DFT results

1. Pb5S3Se2 [R-3m]: DFT (PBEsol) volume 27 Å³/atom
2. Ga4Al2As5Sb [P3m1], neutral missing As atom (site 1 of 5), 36-site supercell, all Δμ = 0 relative to the elemental phases: DFT (PBE) defect formation energy 3.1 eV
3. AlN, (110)-oriented film, roughly 11 Å in thickness, outermost Al sites occupied by Ga: DFT (PBE) electron affinity 3.6 eV
4. MgCdS2 [P3m1], (11-20) surface, 4.1 Å film: HSE06@PBE electron affinity 3.3 eV
5. BaHCl, (100) film, about 9 Å thick, with Sr for the outermost Ba: DFT (PBEsol) calculated band gap 3.9 eV
6. LiCrRu2 [Fm-3m], (110) surface, 8.2 Å thick layer: DFT (PBE) (remark: doubtful) work function 3.7 eV
7. HfTiO4 [P2/c]: DFT-LDA calculated band gap 2.8 eV; vs lab value: HfTiO4 (orthorhombic, Pbcn): optical gap 3.42 eV (nanostructure, nanocrystalline sputtered film, allowed indirect transition, optical transmission)
8. In4Se3S [P3m1], neutral Se interstitial, 32-site supercell, all Δμ = 0 relative to the elemental phases: r2SCAN meta-GGA (remark: doubtful: it includes the strain energy of another functional's geometry) defect formation energy 2.3 eV